DFT (r2SCAN) predicts that Y2Sc4Sn3O2 [#139] has a volume per atom of 21.1 Å3/atom.

hybrid DFT (HSE06) predicts that NiAg2Ir4 [Cm] has a volume per atom of 14.3 Å3/atom.

MACE-MPA-0 (machine-learned potential) gives Y6Ga2Se9S3 [#1] a volume per atom of 25.6 Å3/atom.

optPBE-vdW predicts that Zn5TeS2Se2 [#1] has a volume per atom of 23.5 Å3/atom.

PET-OMat-S (machine-learned potential) gives Zr2Zn3 [Fdd2] a volume per atom of 18.0 Å3/atom.

PET-OMat-S (machine-learned potential) gives CrRuPt4 [Amm2] a volume per atom of 14.8 Å3/atom.

hybrid DFT (HSE06) gives Ru2Ni3Pt5Pd2 [#44] (remark: doubtful: the cells may be in different spin or electronic states, so their differences needn't come from the stated change) a volume per atom of 14.2 Å3/atom.

hybrid DFT (HSE06) gives InAl3P2As2 [Amm2] a volume per atom of 22.9 Å3/atom.

r²SCAN+SOC predicts that SrZnGa2Sn [#44] has a volume per atom of 22.7 Å3/atom.

DFT (r2SCAN) predicts that Sr2OsH6 [#225] has a volume per atom of 12.3 Å3/atom.

PET-OMat-S (machine-learned potential) gives Fe2Co3Ge [#164] a volume per atom of 11.7 Å3/atom.

PET-OMat-S (machine-learned potential) gives Ba3Hf2ZrP6 [C2/m] a volume per atom of 24.9 Å3/atom.

DFT (r2SCAN) gives MgAs2O6 [#162] a volume per atom of 9.9 Å3/atom.

rVV10 gives NbVSe4 [#12] a volume per atom of 22.2 Å3/atom.

rev-vdW-DF2 predicts that In7GaS8 [Cm] has a volume per atom of 25.8 Å3/atom.

r²SCAN+D3(BJ)-ATM+SOC predicts that ordered Hf0.5Zr0.5Se5 [#38] has a volume per atom of 26.3 Å3/atom.

DFT (r2SCAN) gives Sc2PdPt3Zn3 [#8] a volume per atom of 15.6 Å3/atom.

DFT (r2SCAN) gives LaYScGa2 [#22] a volume per atom of 25.9 Å3/atom.

DFT-PBEsol gives Rb3K2AgSb2 [#166] a volume per atom of 38.2 Å3/atom.

DFT (r2SCAN) gives ScHfCu [P4/nmm] a volume per atom of 19.2 Å3/atom.

EAM (force field) predicts that Ni3Cu5 [#65] has a volume per atom of 11.5 Å3/atom.

PET-OMat-S (machine-learned potential) predicts that Mg2Pd10Al3Ga [#38] has a volume per atom of 15.1 Å3/atom.

r²SCAN+D3(BJ) gives NbV3Te8 [#166] a volume per atom of 26.7 Å3/atom.

CHGNet 0.3.0 (machine-learned potential) gives Tl2CrF6 [#164] a volume per atom of 16.5 Å3/atom.

r²SCAN+rVV10 predicts that Ba2NiO4 [#139] has a volume per atom of 14.3 Å3/atom.

AM05 gives BaPdLiZn [#160] a volume per atom of 23.6 Å3/atom.

MACE-MPA-0 (machine-learned potential) predicts that V2Ru4GaSi [#131] has a volume per atom of 13.4 Å3/atom.

DFT (r2SCAN) gives ordered Sc4Se0.5S2.5 [#71] a volume per atom of 19.6 Å3/atom.

HISS predicts that Mo5Al [C2/m] has a volume per atom of 15.2 Å3/atom.

DFT-PBEsol gives Hf4AuZnN2 [#187] a volume per atom of 15.4 Å3/atom.

DFT-PBEsol gives MgHfZr3N5 [Cm] a volume per atom of 11.4 Å3/atom.

HSE06+D3(BJ) predicts that Ca2HFBrCl [I212121] has a volume per atom of 17.5 Å3/atom.